Computed values

tetragonal MgY2ScAs in P4/mmm was studied in DFT-LDA, where its cell volume per atom equals 28.4 Å^3/atom.
Within LMBJ, tetragonal B2CS in I-42d is found to have a theoretical minimum direct band gap of 2.388 eV.